{"compound": "HgCs₂SeBr₆", "space_group": "#139", "method": "r2SCAN+rVV10 shifted to the HSE06 gap", "n(0)": 2.40, "electronic part of the relative permittivity (εel)": 5.76, "index of refraction n for 589 nm light": 3.08, "birefringence Δn at long wavelengths": 0.082, "birefringence at a wavelength of 589 nm": 0.964, "E_onset (direct absorption, α = 1/μm) [eV]": 1.94}
{"compound": "La₂Br₅", "space_group": "#11", "method": "r2SCAN+rVV10 shifted to the HSE06 gap", "n(0)": 2.30, "electronic part of the relative permittivity (εel)": 5.28, "index of refraction n for 589 nm light": 1.98, "birefringence Δn at long wavelengths": 0.298, "birefringence at a wavelength of 589 nm": 0.114, "E_onset (direct absorption, α = 1/μm) [eV]": 1.18}
{"compound": "HgMoCl6", "space_group": "P-1", "method": "r2SCAN+U+rVV10 shifted to the HSE06 gap", "n(0)": 2.15, "electronic part of the relative permittivity (εel)": 4.63, "index of refraction n for 589 nm light": 2.39, "birefringence Δn at long wavelengths": 0.249, "birefringence at a wavelength of 589 nm": 0.503, "E_onset (direct absorption, α = 1/μm) [eV]": 1.76}
{"compound": "C30H36S4", "space_group": "P-1", "method": "r2SCAN+rVV10 shifted to the HSE06 gap", "n(0)": 1.97, "electronic part of the relative permittivity (εel)": 3.86, "index of refraction n for 589 nm light": 2.52, "birefringence Δn at long wavelengths": 0.648, "birefringence at a wavelength of 589 nm": 1.821, "E_onset (direct absorption, α = 1/μm) [eV]": 2.22}
{"compound": "ZnNa₆Br₆Cl₂", "space_group": "#225", "method": "r2SCAN+rVV10 shifted to the HSE06 gap", "n(0)": 1.71, "electronic part of the relative permittivity (εel)": 2.92, "index of refraction n for 589 nm light": 1.74, "Abbe no.": 36, "E_onset (direct absorption, α = 1/μm) [eV]": 4.95, "computed offset of the absorption onset above the band gap [eV]": 0.19}
{"compound": "RuCoRbCl₆", "space_group": "#5", "method": "r2SCAN+U+rVV10 shifted to the HSE06 gap", "n(0)": 1.83, "electronic part of the relative permittivity (εel)": 3.35, "index of refraction n for 589 nm light": 1.92, "birefringence Δn at long wavelengths": 0.080, "birefringence at a wavelength of 589 nm": 0.138, "E_onset (direct absorption, α = 1/μm) [eV]": 2.23}
{"compound": "KTl3Zn2F8", "space_group": "P-3m1", "method": "r2SCAN shifted to the HSE06 gap", "n(0)": 1.67, "electronic part of the relative permittivity (εel)": 2.79, "index of refraction n for 589 nm light": 1.70, "birefringence Δn at long wavelengths": 0.023, "birefringence at a wavelength of 589 nm": 0.025, "Abbe no.": 33}
{"compound": "C8H14O10", "space_group": "P21/c", "method": "r2SCAN+rVV10 shifted to the HSE06 gap", "n(0)": 1.57, "electronic part of the relative permittivity (εel)": 2.48, "index of refraction n for 589 nm light": 1.59, "birefringence Δn at long wavelengths": 0.103, "birefringence at a wavelength of 589 nm": 0.109, "Abbe no.": 66}